Computed values

Crystal	Symmetry	System	Theory	Result
Bi2GaAlO6	No. 187	-	PBEsol	a-axis lattice constant 3.542 Å; lattice constant c 12.08 Å; density ρ 7.728 g/cc; average nearest-neighbor distance 1.992 Å
ordered Ta0.5Nb0.5C	No. 174	-	PBE	D(E) averaged from about 0.4 eV below to about 0.4 eV above EF 0.585 states/eV per atom
Nb4InC3	No. 194	-1.6% uniaxial strain along [0001]	PBEsol	atomic volume 13.1 Å3/atom
Au2NiAg	No. 216	-	optB88-vdW	Fermi-surface average of vF 5.407 10⁵ m/s